First-principles data

Within r2SCAN, V_O near the orthorhombic Hf0.5Zr0.5O2(100)/amorphous Al2O3 interface (0.0 Å into the amorphous Al2O3 from interface 1, total charge 0, reaction: among the atoms of the O vacancy + H2, a step that breaks Al-H and Al-H and forms Zr-H and Hf-H) (remark: one path at one site in one model; the products have a lower arrangement; not checked against measurements) is found to have an EFS relative to neutral site + H2(g) of -1.13 eV.

The reaction O-H* + MoCl5 → O-MoCl4* + HCl at a full inhibitor layer of aniline (bound by aniline + OH* → C6H6N* + H2O; 2.7 per nm²), less one molecule per cell, on amorphous TiO2 with 4.1 OH per 100 Å² of surface (1.46 nm² cell) was studied in r²SCAN+rVV10 (remark: not checked against measurements; one patch of a glass that a learned potential made), where its reaction energy including product desorption, relative to the separated reactants equals -0.62 eV.

Interstitial C in RhAl (Pm-3m) was studied in RPBE + defect scattering theory (remark: not checked against measurements), where its Δρ0/c in the dilute limit equals 34.4 μΩ cm per at.%.

gaseous WH2Cl3 (name: trichlorodihydridotungsten) was studied in binary-encounter-Bethe (BEB) theory on Hartree-Fock orbitals with an ωB97M-V threshold (remark: not checked against measurements; Hartree-Fock's electronic state may differ from DFT's; a structure keeps a stray imaginary mode), where its total ionization cross section at an incident electron energy of 70 eV equals 14.1 Å², its total ionization cross section at an incident electron energy of 100 eV equals 13.6 Å², its total ionization cross section at an incident electron energy of 200 eV equals 10.7 Å², its total ionization cross section at an incident electron energy of 500 eV equals 6.19 Å² and its total ionization cross section at an incident electron energy of 1000 eV equals 3.73 Å².

Within HSE06, a Ga dangling bond (backed by three As) with added F near the interface of Al2O3 on In0.5Ga0.5As(110) (1.1 Å into the In0.5Ga0.5As from interface 1, the upper (110) face of In0.5Ga0.5As against Al2O3) (remark: one site in one model; shallow levels aren't counted; a lower structure may be missing; the passivant also bonds to other atoms) is found to have a sole stable charge state within the In0.5Ga0.5As band gap of 0.00 e.

SrPdCd2 (Cmcm, orthorhombic) (r2SCAN structure, axes a < c < b) was studied in HSE06 + Boltzmann transport with a constant relaxation time (remark: the same calculation in r2SCAN missed its lab check on Hall coefficients for a constant mean free path; the mean Hall coefficient's sign depends on the scattering that is assumed; so anisotropic that a polycrystal's value can lie far from the mean), where its weak-field ordinary Hall coefficient at 295 K with the magnetic field along the a axis equals -1.36 ×10⁻¹⁰ m³/C, its ordinary RH (B ∥ b, B → 0, 295 K) equals 1.15 ×10⁻¹⁰ m³/C, its ordinary part of the weak-field Hall coefficient at 295 K for H//c (RH < 0 if electron-like) equals 2.20 ×10⁻¹⁰ m³/C and its 295 K ordinary Hall coeff. (low field, avg. over directions, − for electrons, + for holes) equals 0.666 ×10⁻¹⁰ m³/C.

Within TASK on r²SCAN geometries, Si (Fd-3m) with Tl on 3.12% of the Si sites (1.5×10²¹ cm⁻³) (periodic array of neutral dopants, at the undoped r2SCAN lattice, no spin-orbit coupling) (remark: the same calculation in HSE06 missed its lab check) is found to have a theoretical change in the gap between the host-like VBM and CBM on doping of -0.276 eV.

An O atom (bonded to 2 In and 2 Zn; 2.48 Å from the defect) at interstitial H (charge -1; as a hydroxyl; nearest metals Zn at 2.4 Å, Zn at 2.5 Å, In at 2.5 Å, In at 2.6 Å and In at 2.7 Å) in amorphous In-Zn oxide (In:Zn = 1:1) was studied in r2SCAN (remark: not checked against measurements; a learned potential made the glass; it may ionize in a larger cell; metals trap two of the electrons, and in HSE06 such forms are almost never as stable as charge +1; includes a lasting rearrangement of the glass; without the cell's charged background, about 0.2 eV higher per unit of positive charge; with the core hole its sign may differ), where its O 1s binding energy shift without final-state effects, relative to the O average in the defect-free film equals -0.40 eV and its defect-induced initial-state shift in the O 1s binding energy of the same atom equals -0.34 eV.

Within rev-vdW-DF2, the reaction Ru(chd)(CO)3* → Ru(chd)(CO)2* + CO* on Ru(0001) precovered with 3.8 NH per nm² (1.59 nm² cell, chd: 1,3-cyclohexadiene) (remark: this method missed its lab check on clean surfaces' barriers) is found to have an ETS − EIS, with the adsorbed reactant as initial state of 0.07 eV, a transition-state energy referenced to the vapor-phase reactant of -3.17 eV and a change in apparent activation energy relative to the clean surface, both measured from the gas phase of 0.36 eV.

A Ta atom (bonded to 5 N, and to 2 Rh of the surface) of intact adsorbed Ta(NMe2)5 on uncovered (111) face of rhodium (coverage 1.01 per nm²) was studied in r²SCAN+rVV10 (remark: at best metastable, as a reacted form is lower), where its minimum Ta–N bond length equals 2.07 angstrom, its longest Ta–N bond length equals 2.34 angstrom, its minimum Ta–Rh bond distance to the substrate equals 2.69 angstrom, its longest Ta–Rh(surf) bond length equals 2.76 angstrom and its z − z(top heavy atom of the adsorbate-free surface) equals 2.5 angstrom.

Y-doped t-Hf0.5Zr0.5O2 (P42/nmc) with 6.25% cation substitution, 1.56% charge-compensating and 1.56% uncompensated O vacancies per O site (stress-free, one quasi-random Hf15Zr15Y2O62 cell) was studied in r²SCAN+rVV10, where its ρ equals 8.121 g/cm3 and its effective polar-mode frequency equals 201 1/cm.

Within r2SCAN, Pb-site Ta in orthorhombic perovskite PbZrO3 (Pbam, orthorhombic) (on the 4h site with 8 O neighbours at a mean 2.73 Å) (remark: this charge state isn't settled) is found to have a shortest Ta–O separation, defect charge +3 of 1.95 angstrom, a Ta displacement from the ideal lattice site, charge state +3 of 0.49 angstrom, a shortest Ta–O separation, defect charge +2 of 1.98 angstrom, a Ta displacement from the ideal lattice site, charge state +2 of 0.53 angstrom, a shortest Ta–O separation, defect charge +1 of 1.95 angstrom and a Ta displacement from the ideal lattice site, charge state +1 of 1.32 angstrom.